Computed values

Within HSE12+SOC, Hf3Zr6Ti3Fe2Se4 (P31m) is found to have a density of states within about 0.4 eV of the Fermi level of 0.416 states/eV per atom. tetragonal Au4MgSb2 (P4_2/mnm) was studied in HSE06 hybrid DFT, where its density of states within about 0.4 eV of the Fermi level equals 0.207 states/eV per atom.